Simulation summary

HISS gives O-vacancy defect near the interface of an amorphous Al2O3 film on amorphous SiO2 (4.4 Å into the amorphous Al2O3 from interface 1, at a site bonded to 3 Al, Fermi level at the VBM of amorphous Al2O3, against O2 molecules) (remark: one site in one model; not converged with the cell's size; a lower structure may be missing; not checked against measurements) a formation energy (charge +2) of -2.29 eV.
HSE06 (relaxed in HSE06) gives chlorine substituting for oxygen in amorphous InGaZnO4 (at an O site originally bonded to Ga at 1.89 Å, Ga at 1.89 Å, In at 2.20 Å, Fermi level at the conduction band minimum, against ½Cl2 and ½O2) (remark: a learned potential made the glass; not checked against measurements; one site in one model) a formation energy (charge +1) of 2.32 eV and a formation energy (charge -1) of 3.82 eV.